anatase-phase TiO2 with 1 Ti replaced by Ta and 1 O replaced by N in a cell of 16 formula units (unstressed, most stable arrangement identified, Pm space group) was studied in r2SCAN+rVV10 (remark: not checked against measurements), where its effective coordination number of Ta equals 5.9, its largest displacement of Ta from its ideal site equals 0.04 Å, its largest displacement of O from its ideal site equals 0.06 Å and its largest displacement of N from its ideal site equals 0.03 Å. The reaction aniline → NHPh* + H* (by N-H scission) on amorphous HfO2 with 6.7 F per nm² (1.19 nm² cell, gas at 10 Pa) was studied in transition-state theory on HSE06-D3(BJ)//r2SCAN+rVV10 (remark: r2SCAN+rVV10 missed its lab check on sticking probabilities; includes a rearrangement of the surface; one patch of a glass that a learned potential made; the product can fall back, so it assumes a further step that takes 1 s; the slab has a lower form; with estimated vibrations), where its log10 of the net rate per site in s⁻¹, ignoring competing reactions (150 °C) equals -14.3, its log10 of the net rate per site in s⁻¹, ignoring competing reactions (250 °C) equals -11.7, its log10 of the net rate per site in s⁻¹, ignoring competing reactions (350 °C) equals -11.0 and its log10 of the net rate per site in s⁻¹, ignoring competing reactions (450 °C) equals -11.4. Within rev-vdW-DF2, the band of the symmetric As-H stretch of AsH2 bonded to Si (one mode per cell) at the reacting site after the step AsH3(g) → AsH2* + H* (at the two atoms of one dimer (bare Si and bare Si)) on clean Si0.5Ge0.5(001)-2×1 (2.5 nm² surface cell) (remark: not checked against measurements; the product may have lower forms) is found to have an infrared intensity (per cell, field normal to the surface) of 0.0 km/mol. Within HISS, the F_O defect in a-Ga-Zn-O (Ga/Zn = 1/5) (at an O site with original Zn–O bond lengths of 1.82, 2.05, 2.12 and 2.18 Å) (remark: a learned potential made the glass; not checked against measurements; one site in one model) is found to have a transition level below conduction band (+1/-1) of 0.10 eV. Within r2SCAN meta-GGA, layered hexagonal (held flat) AlN with Zn on 12.5% of the cation sites and Hf on 12.5% of the cation sites (stress-free, one quasi-random Al36Zn6Hf6N48 cell) (remark: not checked against measurements) is found to have a lattice constant a of 3.366 Å and a lattice constant c of 4.303 Å. Mo((CH3)3CNH2)(NH)* dissociation to Mo(NH)* + (CH3)3CNH2* on β-Mo2N(001) (Mo/N-terminated) was studied in rev-vdW-DF2 (remark: this method missed its lab check; no saddle, and the path may rise further), where its energy of the proposed path's top above the adsorbed reactant equals 0.41 eV. Within LAK on r2SCAN geometries, an In atom (neighbours O at 2.13, 2.19, 2.20 and 2.37 Å; nearest metal Ga at 3.13 Å; 2.01 Å from the defect) with the most spin in its sphere at an O vacancy (charge +1; the missing O was bonded to 2 In and 1 Ga; nearest metals In at 2.0 Å, Ga at 3.1 Å, In at 3.1 Å, Ga at 3.2 Å and Ga at 3.2 Å) in a-InGaO (In:Ga = 1:1) (remark: a learned potential made the glass; this form is never the stable one in HSE06) is found to have a net s spin on the atom (in its PAW sphere) of 0.252 electrons, a net p spin on the atom (in its PAW sphere) of 0.099 electrons and a net d spin on the atom (in its PAW sphere) of -0.008 electrons. The reaction O-H* + MoO2Cl2 → O-MoO2Cl* + HCl at a full inhibitor layer of hexanethiol (bound by HexSH + OH* → C6H13S* + H2O; 4.5 per nm²), less one molecule per cell, on a-Al2O3 (7.2 OH/nm²) (in-plane cell area 1.11 nm², pressure of the gas 10 Pa) was studied in transition-state theory on HSE06-D3(BJ)//r2SCAN+rVV10 (remark: not checked against measurements; from a constrained structure, not a true saddle; one patch of a glass that a learned potential made; the separated products may be too high; the slab has a lower form; with estimated vibrations), where its log10 of the net rate per site in s⁻¹, ignoring competing reactions (250 °C) equals -4.1, its log10 of the net rate per site in s⁻¹, ignoring competing reactions (400 °C) equals -3.2 and its log10 of the net rate per site in s⁻¹, ignoring competing reactions (550 °C) equals -2.6.